{"compound": "SrAu3Al2", "space_group": "Pnma", "system": "(001) surface plane, terminated by Au over Au and 2 Al", "method": "r2SCAN", "E_vac − EF [eV]": 3.73}
{"compound": "CsGaSe3", "space_group": "P2_1/c", "system": "small hole polaron", "method": "r²SCAN+rVV10", "self-trapping energy [eV]": 0.16, "level position above the VBM [eV]": 0.68, "lattice distortion energy [eV]": 0.52, "hopping activation energy Ea [eV]": 0.08}
{"compound": "Zr2CO", "space_group": "R3m", "system": "(10-11) surface, ending in Zr over O and, on the other side, ending in Zr over C", "method": "r2SCAN", "average surface energy [J/m^2]": 2.14, "average isotropic surface stress (positive = tensile) [N/m]": 1.6}
{"compound": "AgBi2InS5", "space_group": "Cmc2_1", "system": "silver vacancy (V_Ag), at the allowed chemical potentials that minimize its formation energy", "method": "r²SCAN with HSE06 band edges", "defect formation energy at mid-gap [eV]": 0.25}
{"compound": "LaPS4", "space_group": "I4_1/acd", "system": "europium on the lanthanum site (Eu_La), at (0, 0.25, 0.12) on the 8b Wyckoff position", "method": "HSE06", "acceptor level (0/−1) above Ev [eV]": 1.59, "acceptor level (0/−1) below Ec [eV]": 1.94}
{"compound": "InAlO3", "space_group": "P63/mmc", "system": "Al vacancy, in the growth that favours it most", "method": "r²SCAN with HSE06 band edges", "remark": "further charges may be stable", "defect formation energy at mid-gap [eV]": 4.87}
{"compound": "ordered Mg0.25Cd0.25Zn0.5Se", "space_group": "I-42m", "system": "chromium on the magnesium site (Cr_Mg)", "method": "r²SCAN+rVV10 with HSE06 band edges", "zero-phonon line energy E_ZPL for capture of an electron by the defect with charge +1 [eV]": 1.44, "structural relaxation energy after a defect of charge +1 captures an electron [eV]": 0.29, "mean phonon energy Eph for capture of an electron by the +1 charge state [meV]": 23, "Huang–Rhys factor S (lower bound, electron capture, q = +1)": 12.6, "classical nonradiative multiphonon (NMP) barrier for electron capture in charge state +1 [eV]": 1.12, "peak emission energy Eem for electron capture at charge +1 (if radiative) [eV]": 1.14}
{"compound": "NiCu", "space_group": "R-3m", "system": "(01-12) surface plane, terminated by NiCu over NiCu", "method": "r2SCAN", "surface energy per unit area [J/m^2]": 2.17}
{"compound": "MgB7", "space_group": "Imma", "system": "(010) surface plane, terminated by B over B and 3 B, from the bulk band edges", "method": "HSE06", "electron affinity χ [eV]": 2.91}
{"compound": "GaSe2", "space_group": "P1", "system": "hydrogen in an interstitial position (H_i)", "method": "r²SCAN+rVV10 with HSE06 band edges", "no. of unpaired electrons for defect charge +1": 0.00, "no. of unpaired electrons for defect charge 0": 1, "no. of unpaired electrons for defect charge -1": 0.00}
{"compound": "rock-salt ScS", "space_group": "Fm-3m", "system": "dilute Sn solute", "method": "r2SCAN", "remark": "it replaces S; with a chemical potential of -4.1 eV for the replaced atom", "enthalpy of solution from the pure element [eV]": -0.43}
{"compound": "Zr0.25Hf0.75O2", "space_group": "Pbca", "system": "random substitutional alloy", "method": "r2SCAN", "E_f [eV/atom]": -3.77}